| compound | space group | case | functional | remark | result |
|---|---|---|---|---|---|
| a-In-Mg-Zn-O (In:Mg:Zn = 3:1:2) containing an H_i defect | - | charge -1, as a hydroxyl whose O is bonded to In at 2.14 Å, Mg at 2.20 Å, In at 2.27 Å, In at 2.44 Å, with the next O 1.65 Å from H | DFT-r2SCAN | a learned potential made the glass; this method's wavenumbers just missed their lab check | ω(O-H), harmonic stretch 2981 cm⁻¹; d_O-H 1.004 angstrom; Bader charge of H 0.62 e |
| wurtzite AlN | #186 | Zr incorporated on the Al sublattice adjacent to Si incorporated on the Al sublattice (ZrAl–SiAl), charge +1, spin 1/2, about C1 symmetry, nucleus: Al with 4 N at 1.86 to 1.95 Å, 3.27 Å from the atom with the most spin | DD-PBE0 on HSE06 geometries | - | site spin magnetisation (Voronoi-cell integration) 0.012 electrons |